Simulation summary

PBEsol run on ordered In0.75Ga0.25As (Amm2) (remark: without LO-TO splitting) finished: highest-frequency Γ mode without LO–TO splitting = 229 cm^-1
LDA run on AsSBr (P-1) (remark: without LO-TO splitting) finished: highest-frequency Γ mode without LO–TO splitting = 335 cm^-1
PBEsol run on ordered Ga0.4Al0.6Bi (I-4m2), using the Ga2Al3Sb5 cell parameters (remark: without LO-TO splitting) finished: highest-frequency Γ mode without LO–TO splitting = 338 cm^-1
PBEsol run on YInSc2N4 (Cmmm) (remark: without LO-TO splitting) finished: highest-frequency Γ mode without LO–TO splitting = 621 cm^-1
GFN1-xTB (tight binding) run on W3MoS5Se3 (P3m1), +0.8% uniaxial strain along [11-20] (remark: doubtful: it relaxed to a cell whose proportions differ from the given one's by over 8%; without LO-TO splitting) finished: highest-frequency Γ mode without LO–TO splitting = 421 cm^-1
HSE06 run on LaCd3Al2 (P6/mmm) (remark: without LO-TO splitting) finished: highest-frequency Γ mode without LO–TO splitting = 284 cm^-1
PBEsol run on AlB4P3As2 (R3m), at 6 GPa (remark: without LO-TO splitting) finished: highest-frequency Γ mode without LO–TO splitting = 790 cm^-1
r2SCAN run on Cd6S3Se2Te (P3m1) (remark: without LO-TO splitting) finished: highest-frequency Γ mode without LO–TO splitting = 287 cm^-1
r2SCAN run on TiIn2F6 (C2/m) (remark: doubtful: it relaxed to a cell whose proportions differ from the given one's by over 8%; without LO-TO splitting) finished: highest-frequency Γ mode without LO–TO splitting = 595 cm^-1
LDA run on Sr2AsCl (R-3m), (0001) in-plane biaxial strain of +2% (remark: without LO-TO splitting) finished: highest-frequency Γ mode without LO–TO splitting = 161 cm^-1
LDA run on AuAgCs2Te2 (P-6m2) (remark: without LO-TO splitting) finished: highest-frequency Γ mode without LO–TO splitting = 154 cm^-1
HSE06 run on Zn2Hg2BeSe5 (I-4m2), +1.2% uniaxial deformation along [100] (remark: without LO-TO splitting) finished: highest-frequency Γ mode without LO–TO splitting = 474 cm^-1
r2SCAN run on Hf4N (Pm-3m), -1.5% uniaxial deformation along [001] (remark: without LO-TO splitting) finished: highest-frequency Γ mode without LO–TO splitting = 513 cm^-1
CHGNet 0.3.0 (machine-learned potential) run on ordered InP0.5As0.25Sb0.25 (P3m1), at 4 GPa (remark: doubtful: it relaxed to a cell whose proportions differ from the given one's by over 8%; without LO-TO splitting) finished: highest-frequency Γ mode without LO–TO splitting = 308 cm^-1
SevenNet-l3i5 (machine-learned potential) run on ScPdCuGe2 (I-4m2), -3.6% biaxial strain in the (001) plane (remark: without LO-TO splitting) finished: highest-frequency Γ mode without LO–TO splitting = 300 cm^-1
r2SCAN run on rutile VO2, (110) in-plane biaxial strain of +1.5% (remark: without LO-TO splitting) finished: highest-frequency Γ mode without LO–TO splitting = 613 cm^-1 [observed: unstrained VO2 (low-temperature phase, P21/c): highest zone-centre phonon = 710 cm⁻¹ (infrared-active, E perpendicular to a_m, infrared spectroscopy)]